First-principles data

| compound | space group | case | method | volume [Å³/atom] |
|---|---|---|---|---|
| tetragonal CaLu<sub>3</sub>ON<sub>3</sub> | P4/mmm | - | r2SCAN | 13 |
| triclinic TlSbS<sub>2</sub> (thallium antimony sulfide) | P-1 | - | r2SCAN | 27 |
| tetragonal EuHfIr<sub>2</sub>Pt<sub>4</sub> | I4/mmm | - | r2SCAN | 16 |
| ZnMnGa4Se8 | P-4 | - | r2SCAN+rVV10 | 24 |
| Bi2O2IBr | P4mm | - | r2SCAN+rVV10 | 23 |
| orthorhombic V<sub>2</sub>WPN | Cmcm | - | r2SCAN | 12 |
| VO(OH) | Pca21 | - | r2SCAN+rVV10 | 8 |
| rhombohedral Si(NH<sub>3</sub>)H<sub>4</sub> | R3m | - | r2SCAN+rVV10 | 10 |
| tetragonal CsFe<sub>2</sub>Cl<sub>7</sub> | I4/mmm | - | r2SCAN+U+rVV10 | 24 |
| MnRhPdSb | F-43m | - | r2SCAN | 16 |
| monoclinic Mg<sub>3</sub>Ni<sub>2</sub>Ga<sub>2</sub>O<sub>8</sub> | C2/m | - | r2SCAN+U | 10 |
| LiGeCl3 | P63 | - | rev-vdW-DF2 | 23 |
| monoclinic KNa<sub>5</sub>O<sub>3</sub> | P2<sub>1</sub>/m | - | PBE | 17 |
| NaBa2Ta3O10 | I-4m2 | - | r2SCAN+rVV10 | 15 |
| monoclinic Zr<sub>2</sub>Nb<sub>3</sub>N<sub>6</sub> | Cm | - | r2SCAN | 12 |
| orthorhombic LuScS<sub>3</sub> | Fddd | spin-unpolarized | r2SCAN | 23 |
| Tl2SbBr5 | P21 | - | PBE | 42 |
| tetragonal Na<sub>2</sub>Ge | P4/nmm | - | PBE | 26 |
| Tl2ScInSe4 | P2/m | - | r2SCAN+rVV10 | 26 |
| K2TiO3 | Cmc21 | no spin | r2SCAN+U | 19 |
| monoclinic Y<sub>5</sub>C<sub>8</sub>Cl<sub>2</sub> | C2/m | - | PBE | 17 |
| CsInSn2S6 | P-31m | - | r2SCAN | 31 |
| triclinic Na<sub>3</sub>Cu<sub>2</sub>OsO<sub>6</sub> | P-1 | - | r2SCAN | 11 |
| tetragonal Sr<sub>2</sub>MgTeO<sub>6</sub> | I4/m | - | r2SCAN | 12 |
| monoclinic NaMo<sub>2</sub>O<sub>4</sub> | C2/m | - | r2SCAN | 12 |
| orthorhombic HfNiSi | Pnma | spin-unpolarized | r2SCAN | 14 |
| orthorhombic LiNiMnO<sub>4</sub> | Imma | - | r2SCAN | 9 |
| orthorhombic FeTaV<sub>2</sub>O<sub>8</sub> | Imm2 | - | r2SCAN+U | 10 |
| BeB2O4 | R-3 | - | HSE06 | 7 |
| orthorhombic NaPd<sub>3</sub>GeP | Imm2 | - | r2SCAN | 17 |
| RbCa2BrCl4 | I4/mcm | - | r2SCAN+rVV10 | 27 |
| monoclinic EuBe<sub>3</sub>Al<sub>2</sub>O<sub>7</sub> | Cm | - | r2SCAN | 9 |